DFT results

ωB97X-D3(BJ) gives the gas-phase abstraction reaction of Cl atoms with AlH(CH<sub>3</sub>)<sub>2</sub> to give Al(CH<sub>3</sub>)<sub>2</sub> and HCl a Al-H distance (reacting bond in the first reactant) of 1.59 Å, a Al-H Mayer bond order (reacting bond in the first reactant) of 0.94 and a Hirshfeld charge on the Al in the first reactant of 0.55 e.
ωB97X-D3(BJ) predicts that the gas-phase formation of Al(CH<sub>3</sub>O)(CH<sub>3</sub>)<sub>2</sub> and H<sub>2</sub> from AlH(CH<sub>3</sub>)<sub>2</sub> and CH<sub>3</sub>OH by protonolysis has a Al-H distance (reacting bond in the first reactant) of 1.59 Å, a Al-H Mayer bond order (reacting bond in the first reactant) of 0.94, a Hirshfeld charge on the Al in the first reactant of 0.55 e, a H-O distance (reacting bond in the second reactant) of 0.96 Å and a H-O Mayer bond order (reacting bond in the second reactant) of 0.98.
ωB97X-D3(BJ) gives the product complex of the gas-phase ligand exchange SiHCl3 + Al(C2H5)3 → SiCl3CH2CH3 + AlH(C2H5)2 (singlet) a Al-H distance (bond that the reaction forms) of 1.60 Å and a Al-H Mayer bond order (bond that the reaction forms) of 0.95.
ωB97X-D3(BJ) gives the gas-phase formation of AlH(CH<sub>3</sub>)<sub>2</sub> and CH<sub>3</sub>SiH<sub>2</sub>SiH<sub>3</sub> from Al(CH<sub>3</sub>)<sub>3</sub> and Si<sub>2</sub>H<sub>6</sub> via ligand exchange a Al-H distance (new bond in the first product) of 1.59 Å, a Al-H Mayer bond order (new bond in the first product) of 0.94, a Hirshfeld charge on the Al in the first product of 0.55 e, a Si-C distance (new bond in the second product) of 1.88 Å, a Si-C Mayer bond order (new bond in the second product) of 1.11 and a Hirshfeld charge on the Si at the reaction site in the second product of 0.23 e.
PBE0-D3(BJ) gives gaseous AlH2(hmds) (hmds: bis(trimethylsilyl)amido) a Al-H distance (centre to ligand) of 1.582 Å, a Al-N distance (centre to ligand) of 1.791 Å, an intrinsic atomic orbital charge on the central Al of 0.85 e and a Bader charge on the central Al of 2.29 e.
ωB97X-D3(BJ) predicts that the gas-phase formation of AlHF<sub>2</sub> and AlH<sub>2</sub>F from AlF<sub>3</sub> and AlH<sub>3</sub> via ligand exchange has a Al-H distance (new bond in the first product) of 1.56 Å, a Al-H Mayer bond order (new bond in the first product) of 0.97, a Hirshfeld charge on the Al in the first product of 0.72 e, a Al-F distance (new bond in the second product) of 1.66 Å, a Al-F Mayer bond order (new bond in the second product) of 1.08 and a Hirshfeld charge on the Al in the second product of 0.61 e.
PBE0-D3(BJ) predicts that gaseous AlH2(OH) has a Al-H distance (centre to ligand) of 1.575 Å, a Al-O distance (centre to ligand) of 1.696 Å, an intrinsic atomic orbital charge on the central Al of 1.00 e and a Bader charge on the central Al of 2.31 e.
ωB97X-D3(BJ) gives gaseous AlHBr (name: bromohydridoaluminium) a Al-H distance of 1.597 Å, a Al-Br distance of 2.265 Å and a Br-Al-H angle of 116 degrees.
ωB97X-D3(BJ) predicts that gaseous AlH(tBu) (name: (tert-butyl)hydridoaluminium) has a Al-H distance (center to ligand) of 1.616 Å, a Al-C distance (center to ligand) of 1.995 Å and a C-Al-H angle of 115 degrees.
ωB97X-D3(BJ) predicts that gaseous AlHI⁻ (singlet, anion of: hydridoiodoaluminium) has a Al-H distance of 1.680 Å, a Al-I distance of 2.711 Å and a H-Al-I angle of 92 degrees.
ωB97X-D3(BJ) gives the encounter complex for gas-phase conversion of AlH(CH<sub>3</sub>)<sub>2</sub> and Al(C<sub>2</sub>H<sub>5</sub>)<sub>3</sub> into Al(C<sub>2</sub>H<sub>5</sub>)(CH<sub>3</sub>)<sub>2</sub> and AlH(C<sub>2</sub>H<sub>5</sub>)<sub>2</sub> by ligand exchange (spin multiplicity 1) a Al-H distance (bond that the reaction breaks) of 1.59 Å, a Al-H Mayer bond order (bond that the reaction breaks) of 0.99, a Al-C distance (bond that the reaction breaks) of 2.15 Å, a Al-C Mayer bond order (bond that the reaction breaks) of 0.54, a Al-C distance (bond that the reaction forms) of 2.13 Å and a Al-C Mayer bond order (bond that the reaction forms) of 0.56.
ωB97X-D3(BJ) predicts that the saddle point for the gas-phase AlH(CH<sub>3</sub>)<sub>2</sub> + N<sub>2</sub>H<sub>4</sub> → Al(NH<sub>2</sub>NH)(CH<sub>3</sub>)<sub>2</sub> + H<sub>2</sub> protonolysis reaction (singlet pathway) has a Al-H distance (breaking bond) of 1.86 Å, a Al-H Mayer bond order (breaking bond) of 0.43, a H-N distance (breaking bond) of 1.40 Å, a H-N Mayer bond order (breaking bond) of 0.28, a Al-N distance (forming bond) of 1.91 Å and a Al-N Mayer bond order (forming bond) of 0.79.